monoclinic SScSe in C2/m, #12, (001)-oriented surface, slab thickness = 10.1 Å; PET-MAD-S 1.6 (machine-learned potential); surface energy σ: 0.4 J/m^2
tetragonal AsCaHMn in P4/nmm, #129, (100)-oriented surface, slab thickness = 7.6 Å; r²SCAN (remark: doubtful); E_vac − EF: 3.3 eV
monoclinic Hf5S5Se3Te2 in Cm, #8, nanosheet, 1-layer slab; rVV10; formation energy from the elements: -1.3 eV atom⁻¹
orthorhombic Al4As3InSb2 in Imm2, #44, (010)-oriented surface, slab thickness = 4.2 Å; HSE06; surface energy σ: 0.5 J/m^2